Simulation summary

L12 titanium trialuminide, point defect Mo_Ti, 1-in-8 replacement / SevenNet-0 (machine-learned potential) / substitution energy 0.68 eV
Ag5Cu4 (C2/m), Mg substituting for Ag (site 2 of 3), 1 in 20 / r²SCAN / substitution energy -0.51 eV
Ti4AuAsN2 (P-6m2), Ge substituting for As, 1 in 4 / rMS-RPBEl (remark: doubtful: it includes the strain energy of another functional's geometry) / substitution energy 0.52 eV
hafnium orthosilicate (HfSiO4) (No. 141), point defect Pb_Hf, 1-in-6 replacement / revTPSS (remark: doubtful: it includes the strain energy of another functional's geometry) / substitution energy 8.79 eV